Computed values

formula, symmetry, case, method, remark, result, experiment
SrMgIn2, Fm-3m, -, optPBE-vdW, -, VRH shear modulus G 9.06 GPa; Hill-averaged Young's modulus 24.80 GPa; elastic tensor component C11 50.42 GPa; elastic tensor component C12 22.12 GPa; elastic tensor component C44 6.67 GPa; Poisson's ratio (Voigt–Reuss–Hill average) 0.369, -
In5AlN3P3, P3m1, -, sX-LDA, -, calculated band gap E_g 0.0 eV, -
Ag2GeSiTe4, Fmm2, -, r2SCAN, -, lattice parameter a 8.271 Å; b lattice parameter 9.855 Å; cell length c 12.07 Å; crystal density 5.582 g/cm³; nearest-neighbor distance averaged over all atoms 2.635 Å, -
Ti3TaMoAl, I4/mmm, -, PET-MAD-S 1.6 (machine-learned potential), -, formation energy from the elements -0.1 eV per atom, -
Ag7TaO6, R3, -, r2SCAN+D3(BJ), doubtful, mean high-frequency relative permittivity 6.117; orientationally averaged refractive index in the long-wavelength limit 2.473, -
Cd3Hg3Se5Te, P3m1, -, LDA, -, volume 29 Å3/atom, -
KAuO2, C2/m, -, PBEsol, -, formation energy from the elements -0.8 eV per atom, -
GaBi3Se3Te3, Pm, -, r2SCAN+rVV10, -, ⟨d⟩ from the Bi site to its 6 NNs 3.055 Å, -
zinc-blende MnN, F-43m, -, r2SCAN, -, calculated E_g (direct) 0.554 eV, -
HfNbF6, Fm-3m, -, SevenNet-l3i5 (machine-learned potential), -, volume 19 Å3/atom, -
CsRbAuF6, Cm, -, PBEsol, -, VRH shear modulus G 9.00 GPa; Hill-averaged Young's modulus 23.40 GPa; Poisson's ratio (Voigt–Reuss–Hill average) 0.300; longitudinal wave speed c_L in a polycrystal 2.415 km/s; v_t (polycrystal) 1.292 km/s; θ_D^el 163.6 K, -
BeZn5S6, P3m1, -, PBEsol, doubtful, "average κ_L at 300 K 22.48 W/mK; 300 K lattice thermal conductivity (LTC) transverse to the c axis 24.45 W/mK; κ_l,avg (300 K, no isotope scattering) 24.40 W/mK", -
NbV2Ga3, C2/m, -, PET-OMAD-S (machine-learned potential), -, VRH shear modulus G 51.13 GPa; Hill-averaged Young's modulus 137.7 GPa; Poisson's ratio (Voigt–Reuss–Hill average) 0.347; longitudinal wave speed c_L in a polycrystal 5.296 km/s; v_t (polycrystal) 2.566 km/s; θ_D^el 352.9 K, -
RuCd2, P4/mmm, -, PBEsol, -, "elastic tensor component C44 55.10 GPa; highest spin moment of any atom 0.247 μB; Drude ħω_p (rms average over x, y and z) 4.565 eV; free-carrier plasma energy in the ab plane 4.695 eV; ħω_p,c 4.293 eV; product of resistivity and electron mean free path, averaged over directions 12.66 10⁻¹⁶ Ω m²", -
Sc2CoIn, P4/mmm, -1.5% biaxial strain in the (100) plane, HSE06, -, calculated band gap E_g 0.0 eV, -
Mo2GaC, R3m, -, PBEsol, -, K_0 214 GPa, -
ZnPd2Cu, Fm-3m, on the lattice of MgPd2Cu, r2SCAN, -, lowest optical-branch frequency at the BZ center (negative for an imaginary mode) 136.6 cm⁻¹, -
MgCdZn2O4, P3m1, -, PBEsol, -, volume 13 Å3/atom, -
BaCdGaGe2, I-4m2, -, PBEsol, -, mean density of states in a window of roughly ±0.2 eV centred on E_F 0.446 states/eV per atom; elastic tensor component C11 60.05 GPa; elastic tensor component C12 44.03 GPa; elastic tensor component C13 55.27 GPa; elastic tensor component C33 44.91 GPa; elastic tensor component C44 -3.24 GPa, -
BaCu2SiS4, I-42m, -, PET-MAD-S 1.6 (machine-learned potential), without LO-TO splitting, highest Γ-point phonon frequency 502 cm⁻¹, -
D022 VAl3, -, +1.6% uniaxial strain along [100], r2SCAN, -, cell length c 8.228 Å; crystal density 3.760 g/cm³; nearest-neighbor distance averaged over all atoms 2.661 Å; minimum distance from Al to its nearest neighbors 2.661 Å; longest Al–neighbour distance in the first coordination sphere 2.808 Å; strain averaged over the two transverse directions -0.377 %, "unstrained VAl3 (D0_22, I4/mmm): a = 3.78, c = 8.33 Å"
Ga6PN3Sb2, Cm, -, HSE06, -, mean density of states in a window of roughly ±0.4 eV centred on E_F 0.180 states/eV per atom, -
CSi3, R3m, -, r2SCAN, -, volume 15 Å3/atom, -
HfZrTiS6, P3m1, -0.75% uniaxial strain along [11-20], PET-OMat-S+D3(BJ) (machine-learned potential), without LO-TO splitting, highest Γ-point phonon frequency 363 cm⁻¹, -